DFT results

LDA predicts that YNi2Ga in No. 194 (remark: doubtful: it includes the strain energy of another functional's geometry) has a ΔHf of -0.57 eV/atom.
PET-OMat-S (machine-learned potential) predicts that InGa2AlAs4 in P-42m has a V/N of 25.1 Å³ per atom.
r2SCAN+D3(BJ) predicts that BaMg2O3 in No. 71 (remark: without LO-TO splitting) has a highest Γ-point phonon frequency of 535 cm^-1.
HSE06 gives BeZn4S5 in I-4m2 (+2.4% biaxial strain in the (001) plane, other dimensions held) a lowest zone-center optical phonon frequency (negative if imaginary) of 72.66 cm^-1.
r2SCAN predicts that GaAlB2N4 in No. 160 (-1% biaxial strain in the (0001) plane) has a strain energy per atom of 3.351 meV/atom and an average in-plane stress (tensile positive) of -6.010 GPa.
PET-OMAD-S (machine-learned potential) gives CaCu2SiS4 in No. 121 a bulk modulus B0 of 64 GPa.
As measured, unstrained ZnTiO3 (R-3) has a band gap of 3.1 eV. r2SCAN gives LiNbO3-type ZnTiO3 in R3c (-1.6% uniaxial strain along [1-100]) a calculated electronic band gap of 3.24 eV.
PBEsol predicts that GaAl4As5 in I-4m2 has a static refractive index n(0) averaged over directions of 3.216.